Calculated properties

compound; system; functional; remark; result
the aqueous cleavage of the Si-O bond of Si(CH3)3-OSiH3 (a cluster model of a low-k organosilicate) by H2PO4⁻; 3 further explicit waters, etchant at 1 mol/L, direct path with no adduct; r²SCAN-D4/SMD//B3LYP-D4; "this method missed its lab check; the change with temperature is unreliable"; "log10 of the Eyring rate per bond in s⁻¹ (80 °C, 1 mol/L of etchant) -5.6; log10 of the Eyring rate per bond in s⁻¹ (160 °C, 1 mol/L of etchant) -4.0"
acid-assisted (H3O⁺) Si–N bond breaking by H2O at Si(NH2)2-NH in the Si3N4 model ring Si(NH2)2NH(SiH2NH)2 in aqueous medium; plus 3 explicit H2O, etchant conc. 1 M, proceeding associatively; LC-ωPBE-D3(BJ)/SMD//B3LYP-D4; "this method missed its lab check; the change with temperature is unreliable; probably overstates the barrier, as another protonated group would leave first; another path, with a much lower barrier, may be taken instead; ωB97M-V's Si-N barriers are far below those from measured etch rates"; "log10 of the Eyring rate per bond in s⁻¹ (80 °C, 1 mol/L of etchant) 3.1; log10 of the Eyring rate per bond in s⁻¹ (160 °C, 1 mol/L of etchant) 4.6"
Si–N bond-breaking step in wet etching of silicon nitride by aqueous H3PO4 (SiH-NH at one corner of a Si4(NH)6 cage cluster, H at the others); 3 extra explicit H2O, [etchant] = 1 M, direct route, no adduct; r²SCAN-D4/SMD//B3LYP-D4; "this method missed its lab check; the change with temperature is unreliable; ωB97M-V's Si-N barriers are far below those from measured etch rates"; "log10 of the Eyring rate per bond in s⁻¹ (80 °C, 1 mol/L of etchant) 11.8; log10 of the Eyring rate per bond in s⁻¹ (160 °C, 1 mol/L of etchant) 10.0"
the aqueous cleavage of the Si-O bond of Si(OH)2-O in the ring Si(OH)2O(Si(OH)2O)3 (a cluster model of SiO2) by F⁻; 3 further explicit waters, etchant at 1 mol/L, associative path; r²SCAN-D4/SMD//B3LYP-D4; "this method missed its lab check; the change with temperature is unreliable"; log10 of the Eyring rate per bond in s⁻¹ (80 °C, 1 mol/L of etchant) 4.9
the aqueous oxidation of the Si-Si bond of Si(OH)2F-SiH3 (a cluster model of silicon) by HO2⁻; 3 further explicit waters, etchant at 1 mol/L, multistep oxidation; r²SCAN-D4/SMD//B3LYP-D4; "this method missed its lab check; the change with temperature is unreliable"; log10 of the Eyring rate per bond in s⁻¹ (80 °C, 1 mol/L of etchant) 8.8
Si–Si bond cleavage in the silicon cluster model SiH3-SiH3 by NH3 in water; 3 extra explicit H2O, [etchant] = 1 M, direct route, no adduct; LC-ωPBE-D3(BJ)/SMD//B3LYP-D4; "this method missed its lab check; the change with temperature is unreliable"; log10 of the Eyring rate per bond in s⁻¹ (80 °C, 1 mol/L of etchant) -11.2
the aqueous cleavage of the Si-C bond of SiF3-CH3 (a cluster model of a low-k organosilicate) by water; 3 further explicit waters, in pure water, associative path; ωB97M-V/C-PCM//B3LYP-D4; "this method missed its lab check; the change with temperature is unreliable"; "log10 of the Eyring rate per bond in s⁻¹ (80 °C, in pure water) -12.4; log10 of the Eyring rate per bond in s⁻¹ (160 °C, in pure water) -9.3"
the aqueous cleavage of the Si-Ge bond of Si(GeH3)3-GeH3 (a cluster model of SiGe) by HF2⁻; 3 further explicit waters, etchant at 1 mol/L, associative path; r²SCAN-D4/SMD//B3LYP-D4; "this method missed its lab check; the change with temperature is unreliable; ωB97M-V's barriers for Ge and SiGe are far above those from measured etch rates"; log10 of the Eyring rate per bond in s⁻¹ (80 °C, 1 mol/L of etchant) -4.0
ethylenediamine-promoted Si–O bond hydrolysis of the SiO2 cluster model Si(OSiH3)2(OH)-OSiH3 in water; plus 3 explicit H2O, etchant conc. 1 M, proceeding associatively; PBE0-D3(BJ)/SMD//B3LYP-D4; "this method missed its lab check; the change with temperature is unreliable"; log10 of the Eyring rate per bond in s⁻¹ (80 °C, 1 mol/L of etchant) 3.9
the aqueous oxidation of the Si-Si bond of Si(SiH3)2F-SiH3 (a cluster model of silicon) by H2O2; 3 further explicit waters, etchant at 1 mol/L, multistep oxidation; PBE0-D3(BJ)/SMD//B3LYP-D4; "this method missed its lab check; the change with temperature is unreliable"; log10 of the Eyring rate per bond in s⁻¹ (80 °C, 1 mol/L of etchant) 1.7
Ge–O bond cleavage in GeF3-OGe(OH)3 (a cluster model of GeO2) by H2O2 in aqueous solution with the reagent's O–O bond left intact; plus 3 explicit H2O, etchant conc. 1 M, proceeding associatively; PBE0-D3(BJ)/SMD//B3LYP-D4; "this method missed its lab check; the change with temperature is unreliable"; log10 of the Eyring rate per bond in s⁻¹ (80 °C, 1 mol/L of etchant) 7.2
Si-N bond breaking in silicon nitride (modeled by the cluster Si(NH2)3-NH2) by H2O with assistance from F⁻ in aqueous solution; plus 3 explicit H2O, etchant conc. 1 M, proceeding associatively; PBE0-D3(BJ)/SMD//B3LYP-D4; "this method missed its lab check; the change with temperature is unreliable; ωB97M-V's Si-N barriers are far below those from measured etch rates"; log10 of the Eyring rate per bond in s⁻¹ (80 °C, 1 mol/L of etchant) -1.9